PBEsol ΔSCF on r²SCAN geometries gives an aluminum–fluorine defect pair (Al(Hf)–F(O)) in m-HfO2 (charge 0, on the O site with 3 Hf at 2.04 to 2.14 Å, atom: Hf with 6 O at 2.03 to 2.22 Å and 1 F at 2.16 Å, 2.2 Å from the defect) (remark: such values missed their lab check, which had only other elements; the frozen core may make Hf's shifts 10 to 20% too large) a Hf 4f core-level shift relative to the perfect crystal of 0.30 eV.
PBEsol ΔSCF on HSE06 geometries predicts that a Hf atom (bonded to 5 O at 2.02 to 2.44 Å and 1 Hf at 3.73 Å; 2.1 Å from the defect's centre; 1.5 Å into the monoclinic HfO2 from the interface) at an O vacancy (charge -2; 1.8 Å into the monoclinic HfO2 from the interface) in a stack of m-HfO2(001) on a-SiO2 (remark: atoms' shifts narrowly missed their lab check; one small model of the interface; a final state kept from drawing electrons into an empty level; the frozen core made Hf's shifts 21% too large in test molecules) has a ΔE_B(Hf 4f) relative to the average inside defect-free monoclinic HfO2 of -1.36 eV, an initial-state Hf 4f binding-energy shift with respect to the mean peak position inside the monoclinic HfO2 without the defect of -0.61 eV and a screening part of the Hf 4f XPS chemical shift, measured from the mean line position within the monoclinic HfO2 with the defect absent of -0.75 eV.
LAK ΔSCF on r²SCAN geometries predicts that a Hf atom (bonded to 5 O at 1.89 to 2.12 Å; 3.5 Å from the defect's centre; 3.4 Å into the amorphous HfO2 from the electrode's outer plane) at La on Hf's site (2.9 Å into the amorphous HfO2 from the electrode's outer plane) in a stack of amorphous HfO2 film with TiN(001) top and bottom electrodes and 5.2 × 10¹⁴ cm⁻² of extra oxygen (remark: atoms' shifts narrowly missed their lab check; one small model of the interface; the stack has a lower, rebuilt form; includes a wider rearrangement of the stack; atoms move off their sites; the frozen core made Hf's shifts 21% too large in test molecules) has a Hf 4f binding energy shift with respect to the same atom without the defect of -0.82 eV.